First-principles data

At the ωB97M-V without VV10//ωB97X-D3(BJ) level, gaseous InFCl2 (name: dichlorofluoroindium) shows a net dipole moment of 1.03 D.
At the ωB97M-V without VV10//ωB97X-D3(BJ) level, gaseous InHMe (name: hydrido(methyl)indium) shows a net dipole moment of 0.66 D.
At the ωB97M-V without VV10//ωB97X-D3(BJ) level, gaseous MoCl3(OEt) (name: trichloro(ethoxo)molybdenum) shows a net dipole moment of 4.18 D.
At the ωB97M-V without VV10//ωB97X-D3(BJ) level, gaseous Lu(OH)3 (name: trihydroxolutetium) shows a net dipole moment of 0.00 D.
At the ωB97M-V without VV10//ωB97X-D3(BJ) level, gaseous BH2 (name: boron dihydride) shows a net dipole moment of 0.50 D.
At the scalar-relativistic r²SCAN level, a two-atom system of uncharged Cl and Co in free space (positive sign corresponds to δ+ on Co, lowest electronic state obtained) shows a dipole at 1.8 Å internuclear separation of 3.46 D.
At the ωB97M-V without VV10//ωB97X-D3(BJ) level, gaseous WF6(NMe3) (name: hexafluoro(trimethylamine)tungsten) shows a net dipole moment of 5.83 D.
According to scalar-relativistic r²SCAN, an isolated pair of neutral Hf and Re atoms (lowest electronic state found, positive if the Re end is positive) has a dipole at 0.45 Å internuclear separation of 0.34 D, a dipole at 0.5 Å internuclear separation of -0.68 D, a dipole at 0.6 Å internuclear separation of -2.26 D, a dipole at 0.7 Å internuclear separation of -5.15 D, a dipole at 0.8 Å internuclear separation of -3.02 D and a dipole at 0.9 Å internuclear separation of -2.43 D.
According to scalar-relativistic r²SCAN, a two-atom system of uncharged Cl and Cu in free space (positive sign corresponds to δ+ on Cu, lowest electronic state obtained) has a dipole at 0.2 Å internuclear separation of 0.70 D, a dipole at 0.25 Å internuclear separation of 0.38 D, a dipole at 0.3 Å internuclear separation of -3.99 D, a dipole at 0.35 Å internuclear separation of -4.08 D, a dipole at 0.4 Å internuclear separation of -4.10 D and a dipole at 0.45 Å internuclear separation of -3.98 D.
According to ωB97M-V without VV10//ωB97X-D3(BJ), gaseous SiF2Br (name: bromodifluorosilyl radical) has a net dipole moment of 1.07 D.
According to PBE0-D3(BJ), gaseous [BCl2(NH2)]2 has a magnitude of the dipole moment of 0.02 D, an ε_HOMO of -8.66 eV, a calculated HOMO–LUMO gap of 8.10 eV, a zero-point vibrational energy of 192.7 kJ/mol, an absolute entropy at 298 K (standard state) of 385 J/(mol K) and a harmonic frequency of the strongest IR band of 1106 cm⁻¹.
According to scalar-relativistic r²SCAN, a two-atom system of uncharged Ag and Re in free space (positive sign corresponds to δ+ on Re, lowest electronic state obtained) has a dipole at 0.9 Å internuclear separation of 2.56 D, a dipole at 1 Å internuclear separation of 2.63 D, a dipole at 1.1 Å internuclear separation of 2.57 D, a dipole at 1.2 Å internuclear separation of 0.79 D, a dipole at 1.3 Å internuclear separation of 0.87 D and a dipole at 1.4 Å internuclear separation of 1.59 D.
At the PBE0-D3(BJ) level, gaseous SnH2(NMe3) shows a magnitude of the dipole moment of 4.45 D, an ε_HOMO of -5.50 eV, a calculated HOMO–LUMO gap of 4.81 eV, a zero-point vibrational energy of 354.6 kJ/mol, an absolute entropy at 298 K (standard state) of 371 J/(mol K) and a harmonic frequency of the strongest IR band of 1673 cm⁻¹.
At the ωB97X-D3(BJ) level, gaseous SiH(CH3)2 shows a net dipole moment of 0.94 D.
According to ωB97M-V without VV10//ωB97X-D3(BJ), gaseous ZnH(NiPr2) (name: (diisopropylamido)hydridozinc) has a net dipole moment of 0.83 D.
According to PBE0-D3(BJ), gaseous MoO2Cl2(PH3) has a magnitude of the dipole moment of 4.98 D, an ε_HOMO of -8.52 eV, a calculated HOMO–LUMO gap of 5.12 eV, a zero-point vibrational energy of 96.5 kJ/mol, an absolute entropy at 298 K (standard state) of 405 J/(mol K) and a harmonic frequency of the strongest IR band of 999 cm⁻¹.
At the ωB97M-V without VV10//ωB97X-D3(BJ) level, gaseous VMe2 (name: dimethylvanadium) shows a net dipole moment of 2.18 D.
At the scalar-relativistic r²SCAN level, a two-atom system of uncharged Co and Hf in free space (positive sign corresponds to δ+ on Hf, lowest electronic state obtained) shows a dipole at 0.7 Å internuclear separation of 4.41 D, a dipole at 0.8 Å internuclear separation of 1.70 D, a dipole at 0.9 Å internuclear separation of 1.87 D, a dipole at 1 Å internuclear separation of 1.89 D, a dipole at 1.1 Å internuclear separation of 1.82 D and a dipole at 1.2 Å internuclear separation of 1.78 D.
At the PBE0-D3(BJ) level, gaseous HfCp2Cl2 shows a magnitude of the dipole moment of 4.44 D, an ε_HOMO of -6.93 eV, a calculated HOMO–LUMO gap of 5.45 eV, a zero-point vibrational energy of 452.5 kJ/mol, an absolute entropy at 298 K (standard state) of 475 J/(mol K) and a harmonic frequency of the strongest IR band of 834 cm⁻¹.
At the ωB97M-V without VV10//ωB97X-D3(BJ) level, gaseous BCl3(NHMe2) (name: trichloro(dimethylamine)boron) shows a net dipole moment of 6.49 D.
At the ωB97M-V without VV10//ωB97X-D3(BJ) level, gaseous Al2Cl6 (name: aluminium trichloride dimer) shows a net dipole moment of 0.01 D.
According to scalar-relativistic r²SCAN, a two-atom system of uncharged B and Ca in free space (positive sign corresponds to δ+ on Ca, lowest electronic state obtained) has a dipole at 0.8 Å internuclear separation of 3.33 D, a dipole at 0.9 Å internuclear separation of 4.30 D, a dipole at 1 Å internuclear separation of 5.20 D, a dipole at 1.1 Å internuclear separation of 5.95 D, a dipole at 1.2 Å internuclear separation of 6.49 D and a dipole at 1.3 Å internuclear separation of 6.81 D.
At the PBE0-D3(BJ) level, gaseous ZnMeF shows a magnitude of the dipole moment of 2.79 D, an ε_HOMO of -8.87 eV, a calculated HOMO–LUMO gap of 8.11 eV, a zero-point vibrational energy of 98.7 kJ/mol, an absolute entropy at 298 K (standard state) of 278 J/(mol K) and a harmonic frequency of the strongest IR band of 707 cm⁻¹.
According to ωB97X-D3(BJ), gaseous VH(OH)Cl3 has a net dipole moment of 2.04 D.